First-principles data

Al2Mg3O6 (R3m), at 8 GPa by PBEsol → calculated band gap 3.88 eV
MoTe2, 2D slab by HSE06@PBE → calculated band gap 1.63 eV